At the PBEsol+DMFT at 600 K, paramagnetic level, CsAgF3 (I4/mcm, tetragonal) shows a largest instantaneous local magnetic moment along one axis from DMFT of 0.93 μ_B and a DMFT persistent local moment of 0.8 μ_B.
According to r2SCAN, NaLiF2 (P-3m1) has a theoretical density of 2.81 g/cm3, a formation energy ΔE_cp relative to the most competing phases of 85 meV/atom and a cohesion energy of 4.08 eV per atom.
At the r2SCAN level, Y2In3N5 (P2_1, monoclinic) shows a formation energy from the elements of -0.74 eV per atom.
According to HSE06, Mg4Mn2TiO8 (I4/mmm, tetragonal) has a magnetic moment per atom of 0.00 μB/atom.
According to r2SCAN, GdPdCu4 (F-43m) has a maximum atomic magnetic moment μ_max of 7.11 μ_B, a μ_0M_s of 1.01 T, a magnitude of the spin polarisation P at the Fermi energy of 28 % and an energy gain of the FM state over the most stable alternative spin configuration of 22 meV per magnetic atom.
According to PBE, VMnCoAl (P4_2/mmc, tetragonal) has a calculated energy band gap of 0.00 eV.
At the PBE level, Ag2Sn2Se3 (Cm, monoclinic) shows a theoretical density of 6.40 g/cm3, a formation energy ΔE_cp relative to the most competing phases of 32 meV/atom and a cohesion energy of 3.01 eV per atom.
At the r2SCAN level, Ti2NiPd (Pmm2, orthorhombic) shows a formation energy from the elements of -0.41 eV per atom.
At the r2SCAN level, RbNa3SiO4 (C2/c, monoclinic) shows a theoretical density of 3.27 g/cm3, a formation energy ΔE_cp relative to the most competing phases of 3 meV/atom and a cohesion energy of 4.47 eV per atom.
At the HSE06 level, La2LuCl9 (P6_3, hexagonal) shows a calculated energy band gap of 6.25 eV.
According to r2SCAN, RbLa2Ti2NbO10 (P4mm) has a V/N of 14.2 Å³ per atom.
According to r2SCAN, Ti5Sn3Si (P6_3/mcm, hexagonal) has a V/N of 17.9 Å³ per atom.
According to HSE06, BaF2 (P-6, hexagonal) has a calculated energy band gap of 8.03 eV. Experimentally, BaF2 (Fm-3m) has a band gap of 10.6 eV.
According to r2SCAN+rVV10, under hydrostatic pressure, KSr2I4Br (I4/mcm) has a B (hydrostatic compression) of 19 GPa.
At the PBEsol+DMFT at 600 K, paramagnetic level, NiF3 (R-3, rhombohedral) (double counting: following, kelvin: 600) shows a paramagnetic DMFT band gap of 4.1 eV and a largest long-lived local moment along one axis in paramagnetic DMFT of 3.7 μ_B.
According to r2SCAN, ScNi2CuZn2 (P6/mmm, hexagonal) has a V/N of 13.9 Å³ per atom.